| Crystal | Symmetry | Case | Theory | Remark | Result |
|---|---|---|---|---|---|
| amorphous In-Zn oxide (In:Zn = 1:5) | - | H atom (neighbours Zn at 1.63 Å (which has 3 O), In at 2.09 Å (4 O); nearest O at 2.82 and 2.85 Å) at an O vacancy holding two H (charge 0; as two H on metals; the missing O was bonded to 2 In and 2 Zn; nearest metals Zn at 2.1 Å, Zn at 2.1 Å, In at 2.2 Å, In at 2.8 Å and Zn at 3.2 Å) | HSE06 on r2SCAN geometries | such values missed their lab check, which had only other elements; a learned potential made the glass | C_Q(²H) 0.060 MHz; η (EFG) 0.26 |
| amorphous In-Ga-Zn oxide (In:Ga:Zn = 5:1:3) | - | O atom (bonded to 1 Ga and 3 Zn; 3.90 Å from the defect) at an O vacancy (charge 0; the missing O was bonded to 2 In, 1 Ga and 1 Zn; nearest metals In at 1.7 Å, In at 1.9 Å, Zn at 2.6 Å, Ga at 3.2 Å and Ga at 3.3 Å) | HSE06 on r2SCAN geometries | such values missed their lab check; a learned potential made the glass | ¹⁷O QCC (C_Q) 3.38 MHz |
| wurtzite aluminum nitride | No. 186 | carbon-magnesium pair (CN–MgAl), charge +1, spin 1/2, about C1 symmetry, nucleus: Al with 3 N at 1.85 to 1.90 Å and 1 C at 2.25 Å, 2.25 Å from the atom with the most spin | DD-PBE0 on HSE06 geometries | this charge is never the stable one; the isotropic part lacks core polarization | isotropic hyperfine parameter a for ²⁷Al 27.1 MHz; ²⁷Al anisotropic hyperfine constant b (A∥ = a + 2b) 6.78 MHz |
| α-cristobalite SiO$_2$(101) with a single-silanol surface concentration of 4.9 × 10¹⁴ cm⁻² | - | reaction O-Ti(C5H5)(NMe2)2* + NH3 → O-Ti(C5H5)(NH2)(NMe2)* + HNMe2 (co-reactant's ligand exchange; following O-H* + TiCp(NMe2)3 → O-Ti(C5H5)(NMe2)2* + HNMe2; the grafted Ti is bonded to one O of the surface), 1.63 nm² cell | RPBE//r2SCAN+rVV10 | r2SCAN+rVV10 missed its lab check on barriers; a higher saddle may lie on the way | intrinsic activation energy (adsorbed state to transition state) 1.41 eV; ΔE‡ relative to separated reactants 1.07 eV; E$_b$,rev (largest rise from a minimum to a transition state) 0.57 eV; effective activation barrier E$_{eff}$ (maximum height of any state above any preceding state, desorption included) 1.41 eV |
| hexagonal Ge (germanium) | No. 194 | substitutional O on the Ge site at the I3 (T2) (0001) stacking fault, charge 0, relative to its site in the bulk | r2SCAN (VASP) | not checked against measurements | segregation energy in a hexagonally stacked layer 1.2 Å from the fault centre 0.081 eV; segregation energy in a cubic-stacked layer 2.1 Å from the fault centre 0.063 eV; segregation energy in a cubic-stacked layer 4.5 Å from the fault centre 0.057 eV; segregation energy in a hexagonally stacked layer 5.3 Å from the fault centre 0.089 eV; segregation energy in a hexagonally stacked layer 11.1 Å from the fault centre 0.003 eV |
| reaction Sc(acac)3* → Sc(acac)2* + acac* on Al/Sc-terminated Al3Sc(111) precovered with 10.3 Sc per nm² | - | 2.03 nm² cell, acac: acetylacetonate | harmonic transition-state theory on RPBE//rev-vdW-DF2 | the surface itself rearranges; it may split as it lands; the saddle has no imaginary mode on a rigid slab; may be too fast, as any rise to the separated fragments isn't counted | log10 k$_{fwd}$ (s⁻¹) at 200 °C 6.7; log10 k$_{fwd}$ (s⁻¹) at 300 °C 7.9; log10 k$_{fwd}$ (s⁻¹) at 400 °C 8.7 |
| gaseous W(CO)5(py)⁻ | - | anion of: pentacarbonyl(pyridine)tungsten | ωB97M-V//ωB97X-D3(BJ) | - | ground-state multiplicity 2 |
| bare (100)-oriented MgO surface | - | ordered monolayer of the alcohol C8H18O (R-OH → RO* + H*, R = octyl, H* on a surface anion), 4.55 molecules per nm², 2 per cell | r2SCAN+rVV10 on rev-vdW-DF2 geometries | this kind of calculation missed its lab check; such changes were mostly too negative; protons moved, so the layer isn't quite the equation's product | vacuum level shift ΔE$_{vac}$ on coating, excluding band bending 0.10 eV |
| a-InGaZnO (In:Ga:Zn = 2:2:1) | - | O atom (neighbours Ga at 1.95 Å (which has 5 O), Zn at 2.09 Å (5 O), In at 2.11 Å (5 O), In at 2.15 Å (6 O)), defect-free, quenched sample 6, 1 eV broadening, energy scale calibrated to ZnO's measured peak | r2SCAN with a full core hole | such values missed their lab check; a learned potential made the glass | oxygen K-edge XAS onset (0.25 Mb cross-section threshold) 532.26 eV; O K-edge XAS centroid (528–548 eV) 538.62 eV; O K-edge XAS peak position (1st of 2 peaks) 535.6 eV; position of the 2nd of 2 oxygen K-edge absorption peaks 539.7 eV |
| O vacancy in amorphous In–Ga–Zn–O with a cation ratio In:Ga:Zn of 1:1:4 | - | 156-atom sample no. 5 | HISS + transition-state theory with r2SCAN prefactors | a learned potential made the glass; not checked against measurements; corrected for the glass's own relaxation | log10 of the frequency factor D$_0$ for diffusion in cm²/s, charge +2, 100–400 °C -1.1 |
| θ-Al2O3 | C2/m | Si on Al's site next to a vacancy of O, charge 0, at a 3-fold site of O, C1 symmetry, atom: the defect's Si, with 3 O and 1 Al as neighbours | RPBE at r2SCAN's lattice | - | highest single-atom vibrational wavenumber with all other atoms frozen 526 cm^-1 |
| a shorted capacitor of wurtzite Al0.67Sc0.33N (0001) between Pt(111) electrodes | - | 8 cation planes thick, ordered alloy with zigzag chains of the rarer cation, fcc Pt strained to fit the film, abrupt single-domain model, with Sc in place of all the outermost cations at its top interface, polarized toward the top interface | TASK on r2SCAN+rVV10 geometries | the same calculation in HSE06 missed its lab check | Schottky barrier for electrons Φ$_{Bn}$ (P away from the contact) 2.45 eV; electron injection barrier at the electrode to which the polarization points 3.64 eV; hole barrier height for polarization directed away from the interface 1.60 eV; hole barrier Φ$_h$ at the interface with positive bound polarization charge 0.41 eV |
| RuSi | Pm-3m | dissolved Be, rich limits set by the pure elements or spontaneous vacancies, ignoring other compounds | r2SCAN meta-GGA | this method missed its lab check; may not be converged with the cell's size; this route is in doubt | equilibrium E$_a$ for Si-vacancy-assisted diffusion from the ground-state site, Ru-rich 2.40 eV; Si-rich equilibrium activation enthalpy of diffusion via V_Si, with its most stable site as the zero of energy 2.67 eV |
| Al3Hf | I4/mmm | free-standing 1.88 nm thick (112) film, D022 structure, 8 atomic layers | PBEsol on rescaled r2SCAN geometries | - | N(E$_F$) 0.373 states/(eV atom) |
| amorphous InGaZnO4 | - | Zn atom (neighbours O at 1.96, 2.03, 2.05 and 2.25 Å; H at 1.77 Å; nearest metal In at 2.95 Å; 1.77 Å from the defect) at an O vacancy holding one H (charge -1; as H on metal; the missing O was bonded to 2 In, 1 Ga and 1 Zn; nearest metals In at 1.8 Å, Zn at 1.9 Å, Ga at 2.3 Å, In at 2.6 Å and Zn at 3.0 Å) | LAK ΔSCF on r2SCAN geometries | not checked against measurements; a learned potential made the glass; it may ionize in a larger cell; metals trap two of the electrons, and in HSE06 such forms are almost never as stable as charge +1; without the cell's charged background, about 0.2 eV higher per unit of positive charge | Zn 2p core-level shift (CLS) from the mean Zn binding energy in the pristine film -0.56 eV |
| a free-standing (001) film of 6 cation layers cut from antipolar orthorhombic (Pbca) HfO2 | - | indexed on a 10.0 × 5.2 × 5.0 Å cell, bare, doped with 1 Ti for Hf per 52 Å² cell, dopants in the second cation layer | r2SCAN on r2SCAN+rVV10 geometries | not checked against measurements | energy of solution of rutile TiO$_2$ with formation of monoclinic HfO$_2$ 0.300 eV per Ti; change in the vacuum level difference across the slab relative to the undoped slab (surface closer to the dopants minus surface farther away) -0.20 eV |
| ferroelectric LiNbO3 | R3c | Na on Nb's site | DD-RSH-CAM | - | d$_{NN}$(Na–O) at q = +2 2.15 Å; Na dopant offset from the lattice site at q = +2 0.56 Å |
| bare (0001)-oriented ruthenium surface | - | ordered monolayer of the phosphonic acid C6H6F9O3P (R-PO(OH)2 → RPO3H* + ½ H2, R = 1H,1H,2H,2H-perfluorohexyl) | BEEF-vdW on rev-vdW-DF2 geometries | not checked against measurements; a small difference, which magnifies errors | energy change per molecule added on taking the packing density from 2.27 to 2.65 per nm² (negative if energy is released) -2.6 eV; energy change per molecule added on taking the packing density from 2.65 to 3.17 per nm² (negative if energy is released) -2.9 eV |
| gaseous SbClBr2 | - | name: dibromochloroantimony | binary-encounter-Bethe (BEB) theory on G0W0 levels//ωB97X-D3(BJ) | this method missed its lab check | σ$_{max}$ (total electron-impact ionization) 16.5 Å² |
| amorphous GaZnO_x (Ga/Zn = 1/5) | - | O atom (bonded to 2 Ga and 1 Zn; 3.00 Å from the defect) at an O vacancy with one H 2.3 Å away (charge -1; as H on metal; the missing O was bonded to 2 Ga and 1 Zn; the metals nearest to the vacant site are Ga at 1.6 Å, Ga at 1.8 Å, Zn at 2.5 Å, Zn at 2.9 Å and Zn at 3.3 Å) | HSE06 on r2SCAN geometries | such values missed their lab check; a learned potential made the glass; metals trap two of the electrons, and in HSE06 such forms are almost never as stable as charge +1 | ¹⁷O QCC (C_Q) -3.74 MHz |
| electron ionization of gaseous Cr(CO)$_5$(PF$_3$) with neutral loss of Cr(CO)$_5$ to leave PF$_3$⁺ and 2 free electrons | - | - | B2GP-PLYP-D3(BJ)//ωB97X-D3(BJ) | not checked against measurements | E$_{th}$ (thermochemical, 0 K) 13.32 eV |
| single Ag adatom on monolayer h-BN under 1.5% of biaxial tension | - | - | transition-state theory on PBEsol | the same calculation in r2SCAN+rVV10 missed its lab check on barriers; the prefactor is assumed, and may be tenfold off; only a scale, as the barrier is under 3 kT | surface-diffusion hop rate per path, lowest-barrier direction, 25 °C 3.5e+12 s⁻¹; surface-diffusion hop rate per path, lowest-barrier direction, 100 °C 4.9e+12 s⁻¹; surface-diffusion hop rate per path, lowest-barrier direction, 250 °C 7.8e+12 s⁻¹; surface-diffusion hop rate per path, lowest-barrier direction, 400 °C 1.1e+13 s⁻¹ |
| rutile TiO2 with 3 Sb for Ti and 1 Li for Ti in 16 formula units | - | lowest arrangement found, stress-free, space group C2, the ideal rutile cell's axes a ≤ b | PBEsol on r2SCAN+rVV10 geometries | this method missed its lab check; the rutile cell can't hold a distortion that may lower it | ε$_∞$,aa 6.11; optical dielectric constant along the b axis 6.17; ε$_∞$ along c 7.22 |
| polar orthorhombic (Pca21) ZrO2 with La on 3.12% of the cation sites, Sc on 3.12% of the cation sites and compensating vacancies on 1.56% of the O sites | - | stress-free, one quasi-random Zr30LaScO63 cell | r2SCAN+rVV10 | - | effective coordination number of lanthanum 6.3; mean bond length at La sites 2.398 Å; effective coordination number of zirconium 6.6; mean bond length at Zr sites 2.143 Å; effective coordination number of scandium 6.7; mean bond length at Sc sites 2.172 Å |
| amorphous InGaO_x (In/Ga = 1/2) | - | O atom (of a hydroxyl; neighbours Ga at 2.10 Å (which has 5 O), In at 2.18 Å (5 O), In at 2.32 Å (6 O); H at 0.976 Å; 0.98 Å from the defect) at interstitial H (charge -1; as a hydroxyl; nearest metals Ga at 2.5 Å, Ga at 2.6 Å, In at 2.6 Å, Ga at 2.8 Å and In at 2.8 Å) | HSE06 on r2SCAN geometries | such values missed their lab check; a learned potential made the glass; metals trap two of the electrons, and in HSE06 such forms are almost never as stable as charge +1; includes a lasting rearrangement of the glass | ¹⁷O QCC (C_Q) -5.73 MHz; η (EFG) 0.36 |
| amorphous In-Ga-Zn oxide (In:Ga:Zn = 2:3:1) | - | O atom (bonded to 2 In and 1 Ga; to 1 In and 2 Ga without the defect; 3.22 Å from the defect) at an O vacancy (charge 0; the missing O was bonded to 2 In and 1 Ga; nearest metals Ga at 1.5 Å, In at 2.4 Å, In at 2.5 Å, Zn at 2.9 Å and Ga at 2.9 Å) | r2SCAN meta-GGA | not checked against measurements; a learned potential made the glass; with the core hole its sign may differ | initial-state chemical shift of the O 1s binding energy from its mean in the defect-free film -0.24 eV; initial-state oxygen 1s core-electron binding energy minus that of the same atom without the defect -0.23 eV |
| pristine β-Ga$_2$O$_3$(010) | - | reaction GaCl3* + CO(g) → GaCl3(CO)* at a top Ga atom (originally bonded to 3 O), 1.37 nm² cell | HSE06-D3(BJ)//r2SCAN+rVV10 | not checked against measurements; a state may be metastable; the surface is metastable, as it has a lower form | energy change on ligand uptake 0.21 eV |
| zinc-blende gallium(III) arsenide | No. 216 | copper dopant on a gallium site (CuGa), net spin 2 μB at charge 0 and 1 μB at charge -1 | HSE06 + one-dimensional multiphonon theory | from an extrapolated curve; such values missed their lab check badly, and real capture can be far faster | hole capture cross section by direct multiphonon emission at room temperature for the defect in charge state -1 4.9e-14 cm²; hole capture cross section by direct multiphonon emission at 150 K for the defect in charge state -1 2.7e-14 cm²; hole capture cross section by direct multiphonon emission at 450 K for the defect in charge state -1 6.6e-14 cm²; direct multiphonon hole capture coefficient at room temperature for the defect in charge state -1 7.5e-07 cm³/s; apparent activation energy E$_σ$ for hole capture at charge -1, from the cross-section near 300 K 0.02 eV |
| amorphous In-Ga-Zn oxide (In:Ga:Zn = 3:1:1) | - | O atom (bonded to 3 In and 1 Zn; 3.77 Å from the defect) at an O vacancy holding one H (charge +1; as H on metal; the missing O was bonded to 2 In and 2 Zn; nearest metals Zn at 1.9 Å, Zn at 1.9 Å, In at 2.1 Å, In at 2.5 Å and Zn at 3.7 Å) | HSE06 on r2SCAN geometries | such values missed their lab check; a learned potential made the glass | ¹⁷O QCC (C_Q) -1.77 MHz |
| cerium-doped Hf$_{0.5}$Zr$_{0.5}$O$_2$ in the polar Pca2_1 phase, Ce on 12.5% of cation sites | - | (111) film at -2% biaxial strain, one quasi-random Hf14Zr14Ce4O64 cell, uniform polarization reversal with the polar and spacer layers swapping roles | r2SCAN+rVV10 | this method missed its lab check; real films switch at far lower fields | intrinsic coercive field for forward switching, from the steepest slope of the energy path 7.1 MV/cm; intrinsic E$_c$ from the steepest slope of the path (backward) 4.7 MV/cm |
| antipolar orthorhombic (Pbca) HfO2 with Sc on 12.5% of the cation sites and compensating vacancies on 3.12% of the O sites | - | clamped to the polar phase's (111) plane at 0% biaxial strain, in its own lowest orientation, one quasi-random Hf28Sc4O62 cell | HSE06 on r2SCAN+rVV10 geometries | not checked against measurements | ΔE$_{HOMO}$ relative to the polar Pca2_1 film, aligned at the anions -0.11 eV; lowest unoccupied level relative to that of the polar Pca21 film, aligned at the anions -0.15 eV |
| tetragonal N$_2$TaTi | No. 141 | $\mathrm{Nb_{i}}$ diffusion, an ordered alloy | PBEsol on r2SCAN geometries | not checked against measurements | migration barrier in all three dimensions 1.82 eV; highest saddle-point energy along the Nb diffusion path relative to bulk Nb 10.42 eV; ΔE (true interstitial − most stable form, on a host atom's site) 0.83 eV; interstitial migration energy E$_m$ along a path that never takes a substitutional site 0.98 eV |